Simulation summary

## zinc-blende GaAs (F-43m), As on Ga's site next to Zn on Ga's site, in its lowest form at each charge
HSE06 hybrid DFT results
change in formation energy at a hydrostatic volume change of -1.5% (charge +1, Fermi level at the valence band top): 24 meV
change in formation energy at a hydrostatic volume change of +1.5% (charge +1, Fermi level at the valence band top): -25 meV
change in formation energy at -2% biaxial strain in the (001) plane in the most favourable orientation (charge +1, Fermi level at the valence band top): 110 meV
change in formation energy at +2% biaxial strain in the (001) plane in the most favourable orientation (charge +1, Fermi level at the valence band top): 91 meV
change in formation energy at -1% strain under uniaxial stress along [110] in the most favourable orientation (charge +1, Fermi level at the valence band top): 67 meV
change in formation energy at +1% strain under uniaxial stress along [110] in the most favourable orientation (charge +1, Fermi level at the valence band top): 24 meV

## (001)Si/Al2O3 structure, O atom (bonded to 3 Al at 1.87 to 1.90 Å; 5.0 Å from the defect's centre; 4.5 Å into the amorphous Al2O3 from the other interface) at an O vacancy (charge +2; 6.7 Å into the amorphous Al2O3 from the interface) in a stack
PBEsol ΔSCF on HSE06 geometries results
remark: atoms' shifts narrowly missed their lab check; one small model of the interface; includes a wider rearrangement of the stack; atoms move off their sites; a final state kept from drawing electrons into an empty level
core-level O 1s binding-energy shift (relative to the mean line inside the amorphous Al2O3 without the defect): 0.72 eV
initial-state part of the O 1s shift (relative to the mean line inside the amorphous Al2O3 without the defect): 1.00 eV
final-state (screening) part of the O 1s shift (relative to the mean line inside the amorphous Al2O3 without the defect): -0.28 eV

## N_O defect at a head-to-tail 90° (101) domain wall in tetragonal PbTiO3, charge -1, defect at (0.5, 0, 0.5) of the non-polar parent's cell, one defect per 89 Å² of wall
PBEsol on r²SCAN+rVV10 geometries results
remark: not checked against measurements; the periodic cell distorts the wall's potential step; uncorrected for its images' field, which can attract the wall; a lower bound
highest overall climb for the wall to pass the defect (easier direction): 0.095 eV
highest overall climb for the wall to pass the defect (harder direction): 0.130 eV

## SiO2 (P4_2/mnm, tetragonal), rutile-type structure, in tension along [110], other stresses relaxed
r2SCAN meta-GGA results
remark: past the first instability in r2SCAN
lowest phonon frequency (over a small supercell's wavevectors without the translations, negative if imaginary, at 5% tensile strain): -1.45 THz
lowest phonon frequency (over a small supercell's wavevectors without the translations, negative if imaginary, at 7.5% tensile strain): -7.63 THz
lowest phonon frequency (over a small supercell's wavevectors without the translations, negative if imaginary, at 12.5% tensile strain): -11.17 THz

## sapphire (Al2O3), (Mg_Al + Cu_i) complex, charge +1, spin 1/2, about C1 symmetry, nucleus: O with 4 Al at 1.93 to 2.07 Å and 1 Cu at 1.95 Å, 1.95 Å from the atom with the most spin
DD-PBE0 on HSE06 geometries results
isotropic ¹⁷O hyperfine coupling a: -34.4 MHz
axial ¹⁷O hyperfine coupling b (A∥ = a + 2b): -13.3 MHz
quadrupole coupling eQVzz/h of ¹⁷O: 2.38 MHz
net spin on the atom (in its Voronoi cell): 0.067 electrons

## β-Ga2O3 (C2/m), Si on Ga's site next to Ti on Ga's site, charge +1, spin 1/2, on the Ga site with 4 O at a mean 1.84 Å and the Ga site with 6 O at a mean 2.00 Å, about Cs symmetry, nucleus: O with 2 Ga at 1.82 to 1.93 Å and 1 Ti at 2.00 Å, 2.0 Å from the atom with the most spin, mean of 2 alike
PBEsol on HSE06 geometries results
isotropic ¹⁷O hyperfine coupling a: 1.29 MHz
axial ¹⁷O hyperfine coupling b (A∥ = a + 2b): -1.77 MHz
quadrupole coupling eQVzz/h of ¹⁷O: -3.67 MHz
net spin on the atom (in its Voronoi cell): 0.013 electrons

## shorted capacitor of polar (Pca21) Hf0.5Zr0.5O2 (001) on Ti-ended TiN(111) and under Au(111), 8 cation planes thick, ordered alloy, rock-salt TiN and fcc Au strained to fit the film, abrupt single-domain model, polarization counted from cubic fluorite, polarized toward the top interface
r²SCAN+rVV10 results
remark: not checked against measurements; an electrode reconstructed
out-of-plane zero-field polarization of the structure in the film's middle (counted from cubic fluorite): 74.2 μC/cm²
electric displacement field in the film's middle: 80.1 μC/cm²
out-of-plane strain in the film's middle (relative to the bulk at the same in-plane lattice): -1.1 %

## InGaZnO4 (P2/m, monoclinic), (Li_Zn + Li_Zn) complex, with its cations ordered, net spin 0 μB at charge 0 and 1 μB at charge -1, in a metastable form at charge -1
HISS results
remark: one vibration describes it poorly; from an extrapolated curve; such values missed their lab check
Huang Rhys factor (charge 0, from the geometry of charge -1): 40
Huang Rhys factor (charge -1, from the geometry of charge 0): 110

## hydroxyl-covered monoclinic ZrO2(-111) with a bridging OH density of 4.5 × 10¹⁴ cm⁻², N atom (bonded to 2 C, and to Zr of the surface) of intact adsorbed imidazole, coverage 0.75 per nm²
PBEsol ΔSCF on r²SCAN+rVV10 geometries results
remark: not checked against measurements
core-level N 1s binding-energy shift (relative to N bonded to 2 C in gaseous imidazole): -0.02 eV

## β-Si3N4(0001) with 6.0 NH2 and 6.0 NH per nm², reaction N-H* + N-Ti(NMe2)3* → (N)2Ti(NMe2)2* + HNMe2 (later ligand exchange; following N-H* + Ti(NMe2)4 → N-Ti(NMe2)3* + HNMe2; the grafted Ti is bonded to one NH of the surface), 1.50 nm² cell
r²SCAN+rVV10 results
remark: this method missed its lab check on barriers; may be largely strain
activation barrier: 1.15 eV
reverse barrier (from the adsorbed products): 0.87 eV

## bare (100)-oriented MgO surface, one impact of a neutral 25 eV Ar atom, incident along the normal, on a line that passes 1.09 Å from O at the top and 1.11 Å from Mg at the top, slab at 0 K
r²SCAN molecular dynamics results
remark: one trajectory, not a mean
greatest depth of the Ar (below the host's highest atom, negative above it): -0.25 Å
closest approach of the projectile to any Mg atom: 1.67 Å
closest approach of the projectile to any O atom: 1.79 Å

## CO2 adsorbed on hydroxylated monoclinic HfO2(001), with 7.6 bridging OH per nm², coverage 0.95 per nm², intact
HSE06-D3//r²SCAN+rVV10 results
remark: not checked against measurements; a bond of the surface opens
adsorption energy (negative if bound): -0.76 eV

## OH-functionalized amorphous Ta2O5 (4.7 groups/nm²), reaction O-TaCl4* + H2O → O-TaCl3(OH)* + HCl (co-reactant's ligand exchange; following O-H* + TaCl5 → O-TaCl4* + HCl; the grafted Ta is bonded to one O of the surface; one surface proton has also moved), 1.27 nm² cell
rev-vdW-DF2//r²SCAN+rVV10 results
remark: not checked against measurements; one patch of a glass that a learned potential made; the reference surface relaxed to a lower form
adsorption energy before reaction (negative if bound): -0.86 eV
reaction energy (from the separated reactants to the separated products): 0.33 eV
reaction energy (from the separated reactants to the separated products, at the best site found): 0.00 eV
reaction energy (from the separated reactants to the adsorbed products, before desorption): -0.13 eV
desorption energy of the gaseous product: 0.46 eV

## a Si vacancy near the interface of SiO2 on Si0.75Ge0.25(001) strained to Si, 0.9 Å into the Si0.75Ge0.25 from interface 1, at a site bonded to 2 O + 2 Si
r2SCAN meta-GGA results
remark: one site in one model; shallow levels aren't counted; the defect moves or rebonds away from this site; includes a wider rearrangement of the stack
stable charge with the Fermi level at the VBM of Si0.75Ge0.25: 0.00 e
stable charge with the Fermi level at the CBM of Si0.75Ge0.25: -1 e

## HCHO(ads) → CH2(ads) + O(ads) on Mo(110) at a (CH3)3CN precoverage of 2.9 nm⁻², 1.75 nm² cell
harmonic transition-state theory on RPBE//rev-vdW-DF2 results
remark: any barrier to entering the layer is left out
log10 of the reaction probability per collision from the gas (300 °C, if the layer doesn't block it): 0.0

## hexagonal La2O3, point defect Ta_i
DD-RSH-CAM results
remark: a lower state may be missing; this method missed its lab check
lowest stable charge: -1 e

## SiH2Cl2* → SiHCl2* + H* step on Si-terminated NbSi2(10-12) at a CH3 precoverage of 7.8 nm⁻², 1.53 nm² cell
harmonic transition-state theory on r²SCAN+rVV10//rev-vdW-DF2 results
remark: the same calculation in rev-vdW-DF2 missed its lab check on clean surfaces' barriers; the surface itself rearranges; it may split as it lands; the layer rearranges into a higher form than its reference, and a lower one may exist; may include a further rebuilding of the surface; the barrier may be far too high, as the top wasn't joined to the reactant; no saddle, as the path falls straight to the products
log10 of the forward rate constant in s⁻¹ (200 °C): 3.5
log10 of the forward rate constant in s⁻¹ (300 °C): 4.7
log10 of the forward rate constant in s⁻¹ (400 °C): 5.6

## (Mg, Ti) co-doped layered hexagonal GaN with 16.7% Mg and 16.7% Ti on the cation sites, layers held flat, clamped to the wurtzite phase's (0001) plane at 0% biaxial strain, one quasi-random Ga32Mg8Ti8N48 cell
HSE06 on r²SCAN+rVV10 geometries results
remark: not checked against measurements
energy relative to the wurtzite film: 382.1 meV per formula unit

## Si30C10O55H30 supercell representing OSG (SiCOH) with 1 terminal methyl per 3 Si, reaction Si-O + CH3OH → Si-OCH3 + H-O of one molecule with one Si-O bond, at one 1.63 Å bond picked for a low product, with the attacked Si bonded to 3 O and 1 C, and the leaving O to 2 Si at an angle of 151° to the bond
r²SCAN on r²SCAN+rVV10 geometries results
remark: the same calculation in r2SCAN+rVV10 missed its lab check on reaction energies; the glass is a bond-switching model
reaction energy (from the free gas and the empty glass, negative if favourable): -0.55 eV

## Hf2Si2O5N2 in the amorphous state, reaction Si-O + NH3 → Si-NH2 + H-O of one molecule with one Si-O bond, at one 1.59 Å bond picked for a low transition state, with the attacked Si bonded to 3 O and 1 N, and the leaving O to 1 Si and 1 Hf at an angle of 132° to the bond
r²SCAN+rVV10 results
remark: barely checked against measurements; a learned potential made the glass; other bonds change too; probably about 0.2 eV too low, to judge by coupled cluster on molecules; the search is unsure in glasses with a metal; the highest of 3 saddles
transition-state energy (relative to the free gas and the empty glass): 0.43 eV

## BN (F-43m, cubic), recoiling N atom, bonded to 4 B, 184-atom cell at 0 K, kicked along [0.17 -1 0.01], 48° from pointing at a bonded neighbour, on a line that passes 0.6 Å from the N atom 3.6 Å ahead, one trajectory after a recoil of 29.7 eV
r²SCAN molecular dynamics results
kinetic energy of the struck atom (at 26.17 fs): 0.29 eV
kinetic energy of the struck atom (at 40.4 fs): 0.58 eV
kinetic energy of the struck atom (at 58.54 fs): 0.28 eV
kinetic energy of the struck atom (at 88.59 fs): 0.12 eV
kinetic energy of the struck atom (at 130.35 fs): 0.31 eV

## a-In-Ga-O (cation ratio In:Ga = 2:1), O atom (bonded to 2 In and 1 Ga; 3.56 Å from the defect) at interstitial H (charge -1; as H on metal; nearest metals In at 1.8 Å, In at 2.0 Å, In at 3.0 Å, In at 3.4 Å and Ga at 3.5 Å)
r2SCAN meta-GGA results
remark: not checked against measurements; a learned potential made the glass; usually not the lowest form at this charge; includes a lasting rearrangement of the glass; without the cell's charged background, about 0.2 eV higher per unit of positive charge; with the core hole its sign may differ
initial-state O 1s binding-energy shift (relative to its element's mean in the defect-free film): -0.31 eV
initial-state O 1s binding-energy shift (relative to the same atom without the defect): -0.11 eV

## bare (110)-oriented tungsten surface, surface W atom (bonded to 10 W, and to 2 C of the adsorbate; 0.1 Å above the adsorbate-free surface's top heavy atom; one of 2 alike) beside intact adsorbed benzotriazole, coverage 0.88 per nm²
RPBE ΔSCF on r²SCAN+rVV10 geometries results
remark: its lab check passed, but had no case like this
core-level W 4f7/2 binding energy (from the Fermi level, calibrated to one measured line): 31.29 eV
core-level W 4f7/2 binding-energy shift (relative to the substrate's own line): -0.10 eV

## bare (111)-oriented copper surface, C atom (bonded to 2 H, N and C; one of 4 alike) of intact adsorbed SiH2(NEt2)2, coverage 0.67 per nm²
PBEsol ΔSCF on r²SCAN+rVV10 geometries results
remark: its lab check passed, but had no case like this
core-level C 1s binding energy (from the Fermi level, calibrated to one measured line): 285.85 eV